## Si(111), with one H on each top Si atom, Si atom (in SiH3; bonded to 3 H, and to Si of the surface) of reacted SiH2 (turned into SiH3 (with H from the slab, on Si)), coverage 0.87 per nm²
r2SCAN ΔSCF on r2SCAN+rVV10 geometries results
remark: its lab check passed, but had no case like this; other products may be lower
core-level Si 2p3/2 binding energy (from the vacuum level of the adsorbate-free surface, calibrated to one measured line): 104.83 eV
core-level Si 2p3/2 binding-energy shift (relative to the substrate's own line): 0.84 eV
initial-state part of the Si 2p3/2 shift (relative to the substrate's own line): -0.24 eV
final-state (screening) part of the Si 2p3/2 shift (relative to the substrate's own line): 1.08 eV

## N diffusion along the Σ9 (221)[1-10] symmetric tilt grain boundary in fcc Ir
RPBE results
remark: the same calculation in r2SCAN missed its lab check
migration barrier of the interstitial N (along [1-10]): 0.61 eV
migration barrier of the interstitial N (along [11-4]): 1.68 eV

## α-cristobalite SiO2(101) surface with 4.9 single silanol groups per nm², gain peak (mostly the C-H stretch of CH bonded to two C and Hf; the higher in wavenumber of 2 such) in the infrared difference spectrum (after less before, reacting groups only, field normal to the surface, 20 cm-1 line width) of the step O-H* + HfCp2Cl2 → O-Hf(C5H5)2Cl* + HCl, slab model with a cell area of 1.6 nm²
r2SCAN+rVV10 results
remark: not checked against measurements; the product may have lower forms
infrared intensity gained (per cell, as that of one line of the same height): 6.7 km/mol

## clean C54-TiSi2(001), Ti atom (bonded to 4 Br, and to 2 Si and 2 Ti of the surface) of intact adsorbed TiBr4, adsorbate coverage of 0.64 per nm²
RPBE ΔSCF on r2SCAN+rVV10 geometries results
remark: its lab check passed, but had no case like this; the thin slab distorts; the surface is metastable, as it has a lower form; partly dissociated, with a bond stretched by over 18%; its calibration, in a metal, may not carry over; less sure for a transition metal in a compound
core-level Ti 2p3/2 binding energy (from the Fermi level, calibrated to one measured line): 454.32 eV